First-principles data

crystal & case & theory & remark & reaction energy of ligand uptake [eV] \\
\hline
α-AlF3(01-12) with one added AlF3 unit & reaction Al(dmae)2* + F* + Hdmae(g) → Al(dmae)3* + HF(g) (dmae = 2-dimethylaminoethoxide) at the added Al atom (originally bonded to 5 F), 1.92 nm² cell & rev-vdW-DF2//r2SCAN+rVV10 & not checked against measurements & -0.20 \\
fluorinated monoclinic HfO2(-111), with 18.3 F per nm² & reaction Hf(NH2)3* + F* + NH3(g) → Hf(NH2)4* + HF(g) at a top Hf atom (originally bonded to 6 F; already out on the surface, 6.3 Å from its lattice site), in a rebuilt form of the surface, 1.31 nm² cell & HSE06-D3(BJ)//r2SCAN+rVV10 & not checked against measurements; the surface has many rebuilt forms, and lower ones may exist; the surface is metastable, as it has a lower form & 0.91 \\